Simulation summary

[PET-OMat-S (machine-learned potential)] TiCo₂Si₆ [P-3m1]: E_form = -0.39 eV/atom
[r2SCAN meta-GGA] LaZr [Pm-3m]: E_form = 0.32 eV/atom